r2SCAN+rVV10//rev-vdW-DF2 predicts that N(CH₃)₂ adsorbed on F-precovered Ir(111) with 9.7 F atoms per nm² (1.03 nm² cell) (remark: the same calculation in rev-vdW-DF2 missed its lab check on clean surfaces) has an E_f [CH₄(g)/NH₃(g)/H₂(g) reference] of 0.16 eV and a ΔE_ads relative to the clean surface (positive = weaker adsorption) of -1.04 eV.